- Li3YBi2Se6 in C2/m: r2SCAN meta-GGA distance to the next valence band 0.51 eV
- C18H48Si4Sn in R3, no. 146: r2SCAN+rVV10 distance to the next valence band 0.00 eV
- RbNaMgO2 in C2/c: r2SCAN meta-GGA distance to the next valence band 0.00 eV
- Ag5 Ge1 O4 in P21/c, no. 14: r2SCAN meta-GGA distance to the next valence band 0.00 eV
- Ac1 Ba2 F8 Rb1 in I-4m2, no. 119: r2SCAN meta-GGA distance to the next valence band 0.00 eV
- Cu1 Se2 Y1 in P3m1, no. 156: r2SCAN meta-GGA distance to the next valence band 0.00 eV
- Cd1 La1 O3 Rb1 in P21/m, no. 11: r2SCAN meta-GGA distance to the next valence band 0.00 eV
- C18H28F6O6Zn in P-1, no. 2: r2SCAN+rVV10 distance to the next valence band 0.22 eV
- B1 Li1 P2 Rb2 in C2/m, no. 12: r2SCAN+rVV10 distance to the next valence band 0.10 eV
- Ba1 S3 Sn1 in Pnma, no. 62: r2SCAN+rVV10 distance to the next valence band 0.00 eV
- O12 Pb4 Ti1 Zr3 in Cm, no. 8: r2SCAN meta-GGA distance to the next valence band 0.00 eV
- As4 Ba2 In2 Sr1 in C2/m, no. 12: r2SCAN+rVV10 distance to the next valence band 0.51 eV
- Cs2 K2 Na1 O6 Re1 in C2/m, no. 12: r2SCAN meta-GGA distance to the next valence band 0.00 eV
- O7 Si2 Sr1 Ti1 in C2, no. 5: r2SCAN meta-GGA distance to the next valence band 0.16 eV
- Ag2TeS in P1: r2SCAN+rVV10 distance to the next valence band 0.56 eV
- Ba1 O6 Ta2 in C2/m, no. 12: r2SCAN meta-GGA distance to the next valence band 0.09 eV
- Cs2 Ge3 In6 Te14 in P-3m1, no. 164: r2SCAN+rVV10 distance to the next valence band 0.46 eV
- K1 P1 Sr1 in Pnma, no. 62: r2SCAN+rVV10 distance to the next valence band 0.00 eV
- C11H8FN3O in Pc: r2SCAN+rVV10 distance to the next valence band 0.00 eV
- Hf1 S3 Sr1 in R-3, no. 148: r2SCAN+rVV10 distance to the next valence band 0.08 eV
- Co1 Ir1 Si2 V2 in Pm, no. 6: r2SCAN meta-GGA distance to the next valence band 0.00 eV
- AgZnInSe3 in Cm: r2SCAN+rVV10 distance to the next valence band 0.37 eV
- C8H9NS in P21/c: r2SCAN+rVV10 distance to the next valence band 0.00 eV
- Ca1 H1 Na1 O4 Si1 in P21, no. 4: r2SCAN meta-GGA distance to the next valence band 0.00 eV